Calculated properties

Crystal, Space group, Functional, Remark, Onset of strong absorption (10 per μm) [eV], Reflectance at 589 nm [%], Refractive index at 589 nm, Extinction coefficient at 589 nm, Refractive index at 193 nm, Extinction coefficient at 193 nm
monoclinic Al₄TeSeS₂, No. 8, rev-vdW-DF2, -, 2.587, 27.68, 3.218, 0.078, 1.501, 2.384
tetragonal MoCa₂O₅, No. 107, r2SCAN+rVV10, -, 3.843, 12.26, 2.077, 0.000, 2.004, 0.664
monoclinic PbSn₂Cd₃Na₃K₃S₁₂, No. 5, GGA-PBEsol, doubtful: it relaxed to a cell whose proportions differ from the given one's by over 8%, 2.119, 23.31, 2.781, 0.458, 1.972, 1.593
monoclinic Sn₂Pb₂SeTe₂S, No. 6, HSE, -, 1.076, 63.45, 5.885, 4.123, 1.220, 1.759